DFT results

Task: estimate the HSE06 result for Cu on Mg's site in MgZn3Se4 (P-43m) (an ordered alloy, with the pure elements as reservoirs) (remark: not checked against measurements).
Answer: defect formation energy E^f for a mid-gap Fermi level 2.43 eV, defect charge state q (EF at midgap) -1 e, E_f(q = +1, EF = E_VBM) 2.82 eV, E_f(q = 0, EF = E_VBM) 2.88 eV and E_f(q = -1, EF = E_VBM) 3.75 eV

Q: What does r2SCAN with HSE06 band edges give for Ni replacing Mg (NiMg) in ordered Mg₀.₅Zn₀.₅O (Pmc2₁) (atomically ordered alloy, each species in equilibrium with its pure elemental phase) (remark: not checked against measurements)?
A: The defect formation energy E^f for a mid-gap Fermi level is 4.11 eV and the defect charge state q (EF at midgap) is 0.00 e.

Q: What does rev-vdW-DF2 with HSE06 band edges give for Sn replacing Cd (SnCd) in ordered Mg₀.₇₅Cd₀.₂₅Te (P4̄3m) (atomically ordered alloy, each species in equilibrium with its pure elemental phase) (remark: not checked against measurements)?
A: The defect formation energy E^f for a mid-gap Fermi level is 1.18 eV and the defect charge state q (EF at midgap) is 0.00 e.

Q: What does r2SCAN+rVV10 with HSE06 band edges give for Sr replacing As (SrAs) in As₂Se₃ (arsenic triselenide) (C2/m) (4i lattice site bonded to 3 Se, mean bond length 2.47 Å, formation energies referenced to the elements in their standard phases) (remark: not checked against measurements)?
A: The defect formation energy E^f for a mid-gap Fermi level is -3.92 eV and the defect charge state q (EF at midgap) is -1 e.

Task: estimate the HSE06 result for Pd replacing In (PdIn) in ordered In₀.₂₅Al₀.₇₅As (P4̄3m) (atomically ordered alloy, each species in equilibrium with its pure elemental phase) (remark: a hybrid suits this metal reservoir poorly; not checked against measurements).
Answer: defect formation energy E^f for a mid-gap Fermi level 1.68 eV, defect charge state q (EF at midgap) -1 e, E_f(q = +1, EF = E_VBM) 1.59 eV, E_f(q = 0, EF = E_VBM) 1.91 eV, E_f(q = -1, EF = E_VBM) 2.75 eV and E_f(q = -2, EF = E_VBM) 4.32 eV

Q: What does HSE06 give for Ir replacing Al (IrAl) in ordered In₀.₅Al₀.₅P (P4̄m2) (μi = μi(pure element) for every species) (remark: a lower state may be missing; a hybrid suits this metal reservoir poorly; not checked against measurements)?
A: The defect formation energy E^f for a mid-gap Fermi level is 2.33 eV, the defect charge state q (EF at midgap) is 0.00 e, the E_f(q = +1, EF = E_VBM) is 1.73 eV and the E_f(q = 0, EF = E_VBM) is 2.33 eV.

Q: What does rev-vdW-DF2 with HSE06 band edges give for Zn in an interstitial position (Znᵢ) in stibnite (antimony trisulfide) (μi = μi(pure element) for every species) (remark: a lower state may be missing; not checked against measurements)?
A: The defect formation energy E^f for a mid-gap Fermi level is -0.41 eV and the defect charge state q (EF at midgap) is 2 e.

Task: estimate the HSE06 result for Ir replacing Be (IrBe) in wurtzite beryllium oxide (μi = μi(pure element) for every species) (remark: a hybrid suits this metal reservoir poorly; not checked against measurements).
Answer: defect formation energy E^f for a mid-gap Fermi level 10.86 eV, defect charge state q (EF at midgap) 0.00 e, E_f(q = +3, EF = E_VBM) 3.87 eV, E_f(q = +2, EF = E_VBM) 4.71 eV, E_f(q = +1, EF = E_VBM) 6.89 eV and E_f(q = 0, EF = E_VBM) 10.86 eV

Task: estimate the r2SCAN with HSE06 band edges result for Ba replacing Zn (BaZn) in zinc-blende ZnSe (F4̄3m) (μi = μi(pure element) for every species) (remark: not converged with the cell's size; not checked against measurements).
Answer: defect formation energy E^f for a mid-gap Fermi level -0.69 eV and defect charge state q (EF at midgap) 0.00 e

Task: estimate the rev-vdW-DF2 with HSE06 band edges result for interstitial K in cubic Sc2O3 (Ia-3) (with the pure elements as reservoirs) (remark: a lower state may be missing; not checked against measurements).
Answer: defect formation energy E^f for a mid-gap Fermi level 3.49 eV and defect charge state q (EF at midgap) 1 e

Q: What does r2SCAN with HSE06 band edges give for vanadium replacing Y in YAG (YAG) (Ia3̄d) (μi = μi(pure element) for every species) (remark: not checked against measurements)?
A: The defect formation energy E^f for a mid-gap Fermi level is 4.50 eV and the defect charge state q (EF at midgap) is 0.00 e.

Q: What does r2SCAN with HSE06 band edges give for Re on Zr's site in HfZrO4 (P21) (an ordered alloy, with the pure elements as reservoirs) (remark: not checked against measurements)?
A: The defect formation energy E^f for a mid-gap Fermi level is 7.52 eV and the defect charge state q (EF at midgap) is 1 e.